First-principles data

B3LYP-D4/C-PCM gives Zn(OH)(H2O)2-SeH (solvent: water) (bond at the dash intact, prior to any attack) a Zn(central)–Se(leaving) bond length of 2.398 Å.